First-principles data

WTi [Pmmn], (011) facet, outermost layer WTi, subsurface WTi | DFT-r2SCAN | vertical relaxation of surface tungsten (negative towards the centre of the slab): -0.29 Å